{"formula": "methylated amorphous SiO2 (a model of SiOCH), with 2.8 Si-CH3 and 1.4 OH per nm², carrying the product of O-H* + MoO2Br2 → O-MoO2Br* + HBr", "case": "reaction MoO2Br* + H2 → MoHOBr(OH)*, 1.45 nm² cell", "xc": "optB88-vdW//r²SCAN+rVV10", "remark": "not checked against measurements; one patch of a glass that a learned potential made; the slab may have a lower form", "energy barrier with respect to the adsorbed state [eV]": 1.73, "ETS relative to the separated reactants [eV]": 1.64, "reaction energy from the separated reactants to the adsorbed products [eV]": 0.63}
{"formula": "the gas-phase ion-pair formation e⁻ + HNEt2 → CH3CHNHCH2CH3⁺ + H⁻ + e⁻", "case": "parent molecule: diethylamine", "xc": "ωB97M-V//ωB97X-D3(BJ)", "remark": "not checked against measurements", "thermochemical threshold Eth(0 K) [eV]": 8.26}
{"formula": "amorphous In-Ga-Zn-O (In:Ga:Zn = 2:2:1)", "case": "In atom (neighbours O at 2.05, 2.15, 2.26, 2.40 and 2.64 Å; H at 1.72 Å; nearest metal Ga at 3.20 Å; 1.72 Å from the defect) at interstitial H (charge -1; as H on metal; nearest metals In at 1.7 Å, Ga at 2.5 Å, Ga at 2.6 Å, Ga at 3.3 Å and Ga at 3.3 Å)", "xc": "HSE06 on r²SCAN geometries", "remark": "such values missed their lab check, which had only other elements; a learned potential made the glass; the structure isn't a minimum in HSE06; usually not the lowest form at this charge", "¹¹⁵In NMR quadrupolar coupling parameter C_Q [MHz]": -571, "asymmetry parameter η of the electric field gradient tensor": 0.84}
{"formula": "HfCp(NMe2)3 adsorbed on amorphous InGaZnO4 with 6.9 OH per nm²", "case": "coverage 0.86 per nm², intact", "xc": "r²SCAN+rVV10", "remark": "not checked against measurements; one small patch, and a learned potential made the glass; the surface is metastable, as it has a lower form", "adsorption energy, defined as E(adsorbate/surface) − E(surface) − E(free adsorbate) [eV]": -2.53}
{"formula": "Li2PtIn", "sg": "F-43m", "xc": "r²SCAN + SOC", "remark": "not checked against measurements", "Fermi surface area (both spin channels included) [Å⁻²]": 31.5, "Fermi velocity averaged over the Fermi surface [×10⁵ m/s]": 9.64, "density of states at the Fermi level [states/(eV atom)]": 0.344}
{"formula": "substrate-free HfO2 film 5 cation layers thick, cut parallel to the (100) plane of the monoclinic P21/c crystal", "case": "clean surface", "xc": "r²SCAN+rVV10", "remark": "not checked against measurements", "average M–O_2c bond length at the higher-vacuum-level surface [Å]": 1.97, "avg. O Bader charge (bound to 2 cations, higher-E_vac face) [e]": -1.21, "average M–O_4c bond length at the higher-vacuum-level surface [Å]": 2.23, "avg. O Bader charge (bound to 4 cations, higher-E_vac face) [e]": -1.38}
{"formula": "β-Si3N4", "sg": "P63/m", "case": "Al on Si's site next to interstitial O, in its lowest form at each charge", "xc": "HSE", "remark": "not checked against measurements", "V_rel (q = 0) [Å3]": 6.9}
{"formula": "m-ZrO2(-111) hydroxylated with 4.5 bridging OH nm⁻²", "case": "reaction O-H* + Mo(NtBu)2(NMe2)2 → O-Mo(NtBu)(NHtBu)(NMe2)2* (Mo(NtBu)2(NMe2)2 = bis(tert-butylimido)bis(dimethylamido)molybdenum), supercell area of 1.33 nm²", "xc": "HSE06-D3(BJ)//r²SCAN+rVV10", "remark": "r2SCAN+rVV10 missed its lab check on barriers; includes a rearrangement of the surface", "energy barrier with respect to the adsorbed state [eV]": 0.40}
{"formula": "GaSb", "sg": "F-43m", "case": "substitutional In on the Ga sublattice at an anti-phase boundary on (110), net charge 0, measured from its energy on the bulk site", "xc": "r²SCAN (VASP)", "remark": "not checked against measurements", "segregation energy at a site with 1 gallium and 3 antimony neighbours, 1.0 Å from the fault centre [eV]": 0.069, "site energy at 3.3 Å from the fault center with 4 Sb neighbors [eV]": -0.003, "site energy at 5.4 Å from the fault center with 4 Sb neighbors [eV]": 0.006}
{"formula": "BCl3 on a clean germanium (100) surface, p(2×2) reconstruction with asymmetric (buckled) dimers", "case": "coverage 0.78 per nm², reacted: split into BCl2 (on Ge) and Cl (on Ge), 1 B-Cl bond opened", "xc": "r²SCAN+rVV10", "remark": "this method missed its lab check; other products may be lower", "adsorption energy of the reacted state relative to the gas-phase molecule (negative if exothermic) [eV]": -1.49}
{"formula": "Si dangling bond (backed by three Si) with added H near the interface of HfO2/SiO2 on Si(001) (model 2)", "case": "0.8 Å deep in Si, interface 1, top SiO2/Si(001) interface", "xc": "r²SCAN", "remark": "one site in one model; a lower structure may be missing; the same calculation in HSE06 missed its lab check", "Eb(H) at constant q = 0 (vs. free H atom, Eb > 0 means bound) [eV]": 3.46, "BE relative to gas-phase atomic H (EF − EV = 0 in Si, positive = favorable binding) [eV]": 3.46, "energy required to remove H as a free atom with EF at the center of the Si bandgap [eV]": 3.46, "H binding energy with respect to the isolated atom, Fermi energy at the conduction-band edge of Si (positive if binding is favourable) [eV]": 3.26}
{"formula": "bare W(110) surface", "case": "reaction HfCp(NMe2)3 → Hf(C5H5)(NMe2)2* + NMe2* (HfCp(NMe2)3 = (cyclopentadienyl)tris(dimethylamido)hafnium) at a full inhibitor layer of C6H6 (bound by C6H6 → C6H5* + ½ H2; 2.7 per nm²), supercell area of 1.48 nm²", "xc": "rev-vdW-DF2//r²SCAN+rVV10", "remark": "not checked against measurements; from a constrained structure, not a true saddle; the inhibitors move aside, over an unknown barrier", "ETS relative to the separated reactants [eV]": 2.30, "energy barrier with respect to the adsorbed state [eV]": 3.08, "transition-state destabilization by the inhibitor (positive if raised), inhibited minus uninhibited surface at their respective best sites [eV]": 4.68}
{"formula": "ordered Hf0.5Zr0.5O2", "sg": "Pc", "case": "N interstitial (N_{i}), polar orthorhombic phase, Hf and Zr in alternate (001) planes, charge +3, atom: O with 1 N at 1.43 Å, 2 Hf at 2.17 to 2.61 Å and 1 Zr at 2.39 Å, 1.4 Å from the defect", "xc": "PBEsol ΔSCF on r²SCAN geometries", "remark": "such values missed their lab check", "O 1s binding energy shift with respect to the corresponding site in the pristine bulk [eV]": 3.39, "O 1s core-level binding energy shift relative to the average over O sites in the perfect crystal [eV]": 3.17}
{"formula": "2H-MoTe2 (P63/mmc) with P on 6.25% of the Te sites (1.6×10²¹ cm⁻³)", "case": "bulk layered crystal, periodic array of neutral dopants, at the undoped r2SCAN+rVV10 lattice, no spin-orbit coupling", "xc": "r²SCAN on r²SCAN+rVV10 geometries", "remark": "not checked against measurements; its carriers are neither clearly free nor bound; the valence band edge is ill-defined", "energy shift upon doping of the lowest component of the split valence band maximum [eV]": -0.333, "VBM spectral weight (lowest split component) [%]": 47, "doping-induced shift of the second-lowest VBM-derived level [eV]": 0.601, "spectral weight of the second-lowest sublevel of the split valence band edge [%]": 48}
{"formula": "bare TiN(100)", "case": "reaction [C4H9O3P]H* + Ru(EtCp)2 → [C4H9O3P]Ru(EtCp)* + EtCpH (Ru(EtCp)2 = bis(ethylcyclopentadienyl)ruthenium) at a full inhibitor layer of butylphosphonic acid (bound by BuPO3H2 → PC4H10O3* + ½ H2; 5.6 per nm²), less one molecule per cell,, 1.78 nm² cell", "xc": "optB88-vdW//r²SCAN+rVV10", "remark": "not checked against measurements; from a constrained structure, not a true saddle", "ETS relative to the separated reactants [eV]": 5.96, "energy barrier with respect to the adsorbed state [eV]": 6.76}
{"formula": "Ir(111) with 1/4 ML of substitutional Mn in the topmost layer", "xc": "RPBE", "remark": "the added element's arrangement is assumed", "vacuum work function [eV]": 5.12}
{"formula": "aqueous conversion of [Sr(C4H4O6)(H2O)7] (capped square antiprismatic, singlet, ligand bound by 2 carboxyl O, protonated at alcohol O ×2) to [Sr(C4H4O6)(H2O)5] (dodecahedral, singlet, ligand bound by 2 alcohol OH and 1 carboxyl O, protonated at coordinated alcohol O ×2)", "case": "balanced by liquid water; ligand, in any protonation state: L-tartrate", "xc": "PBE0-D3(BJ)/SMD//B3LYP-D4 with no outer waters", "remark": "not checked against measurements", "ΔG° at 25 °C [kJ/mol]": -20.7}
{"formula": "single Zn-for-Rh substitution in the uppermost atomic plane of Rh(100)", "xc": "r²SCAN+rVV10 on rescaled rev-vdW-DF2 geometries", "remark": "the same calculation in rev-vdW-DF2 missed its lab check on pure metals", "substitution energy E_sub (Zn on the Rh site, elemental solid reference states) [eV]": -1.14, "seg. energy (ref. like site at depth 3.7 Å, negative favors this site) [eV]": -0.71}
{"formula": "bixbyite In2O3", "case": "S-for-O substitution (S_{O}), total magnetic moment 0 μB for q = +6 and 1 μB for q = +5", "xc": "DD-r²SCAN", "remark": "it has rearranged away from the named sites; the same atoms are lower as another defect; one charge is never the lowest (negative U); an unsure charge correction", "generalized coordinate change ΔQ, charge states +6/+5 [amu^½ Å]": 7.33, "ΔR_max between charge states +6 and +5 [Å]": 1.01}
{"formula": "cleavage of the Si-N bond in Si(NH2)2F-NHSiH3 (a Si3N4 model cluster) by aqueous F⁻", "case": "associative pathway, 3 additional explicit waters, etchant concentration 1 mol/L", "xc": "B3LYP-D4/C-PCM", "remark": "this method missed its lab check; ωB97M-V's Si-N barriers are far below those from measured etch rates", "Gibbs free energy increase at 25 °C between the two points that define the ωB97M-V barrier [kJ/mol]": 78.2}
{"formula": "amorphous In-Ga-Zn-O (In:Ga:Zn = 2:1:2)", "case": "In atom (bonded to 6 O; 2.88 Å from the defect) at interstitial H (charge -1; as a hydroxyl; nearest metals Ga at 2.3 Å, In at 2.4 Å, In at 2.6 Å, Zn at 2.7 Å and In at 2.9 Å)", "xc": "HSE06 on r²SCAN geometries", "remark": "such values missed their lab check, which had only other elements; a learned potential made the glass; metals trap two of the electrons, and in HSE06 such forms are almost never as stable as charge +1", "¹¹⁵In NMR quadrupolar coupling parameter C_Q [MHz]": 161}
{"formula": "amorphous In-Ga-Zn-O (In:Ga:Zn = 1:3:6)", "case": "O atom (bonded to 1 Ga and 2 Zn; 3.69 Å from the defect) at interstitial H (charge -1; as a hydroxyl; nearest metals Zn at 2.4 Å, Zn at 2.4 Å, Zn at 2.6 Å, Zn at 2.7 Å and In at 2.7 Å)", "xc": "r²SCAN", "remark": "not checked against measurements; a learned potential made the glass; it may ionize in a larger cell; metals trap two of the electrons, and in HSE06 such forms are almost never as stable as charge +1; without the cell's charged background, about 0.2 eV higher per unit of positive charge; with the core hole its sign may differ", "initial-state O 1s core-level binding energy shift relative to the O average in the defect-free film [eV]": -0.42, "O 1s BE shift (initial state only, same atom, defective minus pristine) [eV]": 0.00}
{"formula": "the aqueous cleavage of the Si-Si bond of SiH2(SiH3)-SiH3 (a cluster model of silicon) by HF2⁻ with NH4⁺", "case": "3 further explicit waters, etchant at 1 mol/L, its parts already together, associative path", "xc": "ωB97M-V/SMD//B3LYP-D4", "remark": "this method missed its lab check", "G(reactant complex) − G(separated reactants) at 25 °C [kJ/mol]": 27.9, "Gibbs free energy of the first transition state (Si-F bond formation and 2 H transfers) relative to the separated reactants at 25 °C [kJ/mol]": 75.8, "ΔG(INT) vs. separated reactants (adduct, 25 °C) [kJ/mol]": 68.1, "G(TS2) − G(separated reactants) for Si–Si cleavage with H transfer at 25 °C [kJ/mol]": 101.5, "relative Gibbs energy of the post-reaction complex (25 °C, separated reactants as zero) [kJ/mol]": -61.5}
{"formula": "vacancy-compensated Y-doped Hf0.5Zr0.5O2 (monoclinic, P21/c) with 6.25% Y on cation sites and 1.56% vacancies on O sites", "case": "on a (001) polar-phase template at +2% epitaxial strain, in its own energetically favored orientation, one Hf15Zr15Y2O63 quasirandom configuration", "xc": "r²SCAN", "remark": "not checked against measurements", "mean static dielectric constant at fixed strain": 18.5, "clamped out-of-plane static permittivity, with the long and twofold axes both in the film plane": 20.6, "one third of the trace of the optical dielectric tensor": 4.60, "minimum principal static dielectric constant (clamped, constant strain)": 16.0, "intermediate principal static κ at fixed strain": 18.8, "greatest principal value of the static relative permittivity tensor at zero strain change": 20.7}
{"formula": "gas-phase reaction Bi(SMe)3 → Bi(SMe)2 + SMe", "xc": "ωB97M(2)//PBE0-D3(BJ)", "remark": "not checked against measurements", "reaction enthalpy for bond cleavage at 298 K [kJ/mol]": 213.4}
{"formula": "gas-phase reaction TaMe5 + H2O → TaMe4(OH) + CH4", "xc": "ωB97M(2)//PBE0-D3(BJ)", "remark": "not checked against measurements; the barrier from the reactants' complex may be much higher", "single-step enthalpy barrier at 298 K from separated reactants [kJ/mol]": 6.2}
{"formula": "the reaction MoO2Br2* → MoO2Br* + Br* on Mo(110) precovered with 10.7 O per nm²", "case": "1.12 nm² cell", "xc": "r²SCAN+rVV10//rev-vdW-DF2", "remark": "the same calculation in rev-vdW-DF2 missed its lab check on clean surfaces' barriers; the layer rearranges into a higher form than its reference, and a lower one may exist; the layer has a lower arrangement that the search missed; the barrier may be too high, as the path starts above the reactants' lowest state", "reverse reaction barrier with respect to separately adsorbed products [eV]": 1.23}
{"formula": "the reaction COH* → CO* + H* on Si-terminated Mo5Si3(110)", "xc": "harmonic transition-state theory on r²SCAN+rVV10//rev-vdW-DF2", "remark": "the same calculation in rev-vdW-DF2 missed its lab check on barriers", "log10 of the forward rate constant in s⁻¹ at 200 °C": 2.1, "log10 of the forward rate constant in s⁻¹ at 300 °C": 4.0, "log10 of the forward rate constant in s⁻¹ at 400 °C": 5.3, "log10 of the reverse rate coefficient in s⁻¹ per surface site at 300 °C, for unit coverages of the reacting species": -4.7}
{"formula": "gas-phase fragmentation of the TaCl4Br⁻ anion to Cl⁻ and neutral TaCl3Br", "xc": "ωB97M-V//ωB97X-D3(BJ)", "remark": "not checked against measurements", "dissociation energy at 0 K [eV]": 2.68}
{"formula": "oxidation of the Si–Si bond in the silicon cluster model Si(OH)3-SiH3 by ClO⁻ in aqueous solution", "case": "one-step oxidation, [etchant] = 1 M, 3 extra explicit H2O", "xc": "ωB97M-V/C-PCM//B3LYP-D4", "remark": "this method missed its lab check", "G(reactant complex) − G(separated reactants) at 25 °C [kJ/mol]": 3.2, "Gibbs energy of the transition state relative to the separated reactants (2 Si-O bonds form, Si-Si breaks and O-Cl breaks, 25 °C) [kJ/mol]": 34.5, "relative Gibbs energy of the post-reaction complex (25 °C, separated reactants as zero) [kJ/mol]": -536.4}
{"formula": "Si substituting for Ru at the metastable form of the coincidence interface of RuAl(110) with O-terminated α-quartz SiO2(0001)", "case": "one solute atom per 1.26 nm², matched at 10:6 surface cells, rotated by 0°, SiO2 strained by 1.1% and -1%", "xc": "r²SCAN", "remark": "not checked against measurements; an idealized interface, with no sites tried inside the SiO2; the partner has distorted; the clean interface may be only metastable; may not be fully relaxed; the host has moments that may be an artifact; the interface was relaxed in a higher electronic state; the conductor would break within itself first; the fracture surfaces are metastable; the bare oxygen-rich face may have a lower form", "ΔEFS of a substitutional solute, bulk RuAl site to RuAl fracture surface (negative if bound) [eV]": -2.96}
{"formula": "YAl3N4", "sg": "Cm", "case": "Ta-for-Y substitution (Ta_{Y}), atomically ordered alloy", "xc": "r²SCAN", "remark": "the spin is unsure", "number of unpaired electrons in the +2 charge state": 0.0, "number of unpaired electrons in the +1 charge state": 1, "number of unpaired electrons in the 0 charge state": 0.0}